GaAs(110) surface with every topmost Ga capped by one OH and every topmost As by one H | HSE06 ΔSCF on r²SCAN+rVV10 geometries (remark: its lab check passed, but had no case like this; the surface is metastable, as it has a lower form; its calibration, in a metal, may not carry over) | gallium 2p3/2 ionisation energy (interior line, approx. 5 Å below the surface, relative to vacuum, calibrated against a single measured line): 1121.91 eV | arsenic 3d5/2 ionisation energy (interior line, approx. 5 Å below the surface, relative to vacuum, calibrated against a single measured line): 45.90 eV
amorphous InGaZnO₄ surface at a coverage of 6.9 OH per nm², surface Ga atom (bonded to 4 O, and to Cl of the adsorbate; 2.0 Å below the adsorbate-free surface's top heavy atom) beside intact adsorbed AlCl3, at a coverage of 0.86/nm² | PBEsol ΔSCF on r²SCAN+rVV10 geometries (remark: its lab check passed, but had no case like this; one small patch, and a learned potential made the glass; the surface is metastable, as it has a lower form; its calibration, in a metal, may not carry over; a bond of the surface opens) | Ga 2p3/2 XPS binding energy referred to the vacuum level of the surface before adsorption and calibrated to a single measured peak: 1122.46 eV
non-crystalline SiO₂ carrying 4.1 Si-CH₃ terminations per nm² of surface, Ga atom (in a molecule with no bond to the surface; bonded to 3 C) of intact adsorbed GaEt3, at a coverage of 0.69/nm² | PBEsol ΔSCF on r²SCAN+rVV10 geometries (remark: its lab check passed, but had no case like this; one small patch, and a learned potential made the glass; its calibration, in a metal, may not carry over) | Ga 2p3/2 XPS binding energy referred to the vacuum level of the surface before adsorption and calibrated to a single measured peak: 1121.11 eV
GaN(0001) with its top Ga layer fully capped by OH and H₂O in a 3:1 ratio, surface Ga atom (bonded to O and 3 N; 1.8 Å below the surface's top heavy atom; one of 12 alike) | HSE06 ΔSCF on r²SCAN+rVV10 geometries (remark: its lab check passed, but had no case like this; the slab has an unscreened polarization field; the surface is metastable, as it has a lower form; its calibration, in a metal, may not carry over) | binding energy Eb of the gallium 2p3/2 level with respect to the vacuum level on a scale anchored to one measured peak: 1122.29 eV